DFT results

self-trapped holes (a peroxide at charge +2) in amorphous Ga-Zn oxide (Ga:Zn = 5:1), Fermi level at the conduction band minimum, against the perfect film
functional: r2SCAN meta-GGA
remark: a learned potential made the glass; not checked against measurements, and a related check on crystals missed
standard deviation over sites at the top of the valence band of the formation energy (charge +2): 0.20 eV